First-principles data

Task: estimate the r²SCAN result for Zr₄PbO₂ (P6₃/mmc).
Answer: K0 147 GPa

Task: estimate the r²SCAN result for Lu₂Mg₃O₆ (Cmc2₁).
Answer: K0 159 GPa

Task: estimate the r²SCAN result for Ir₄SiTe₇ (R3).
Answer: K0 128 GPa

Task: estimate the r2SCAN+rVV10 result for CsLi14TaSb4S20 (P21).
Answer: K0 28 GPa

Q: What does r²SCAN give for Ga₁₆BiAs₁₅ (I4̄3m)?
A: The K0 is 70 GPa.

Q: What does r²SCAN give for InMo₃O₆ (P1̄)?
A: The K0 is 70 GPa.

Task: estimate the r2SCAN+rVV10 result for VAlSi30C32 (P-43m).
Answer: K0 226 GPa

Task: estimate the r2SCAN+rVV10 result for Ba₃GaSb₃ (Cmce).
Answer: K0 34 GPa

Task: estimate the r2SCAN+rVV10 result for Ga₂Te₃ (C222₁).
Answer: K0 34 GPa

Q: What does r²SCAN give for Zr₉C₈ (P3̄1m)?
A: The K0 is 203 GPa.

Q: What does GGA-PBEsol give for Y5Sn4 (Pnma)?
A: The K0 is 66 GPa.

Q: What does r2SCAN+rVV10 give for Cs₉AsTe₃ (P2/m)?
A: The K0 is 12 GPa.

Task: estimate the r2SCAN+U result for La12Mo11O36 (P-1).
Answer: K0 157 GPa

Q: What does r²SCAN give for Mg₂RhB₆ (Pbam)?
A: The K0 is 193 GPa.

Q: What does r²SCAN give for NaTlSnO₄ (Pnma)?
A: The K0 is 100 GPa.

Q: What does r²SCAN give for SrSbO₃ (P2₁/c)?
A: The K0 is 139 GPa.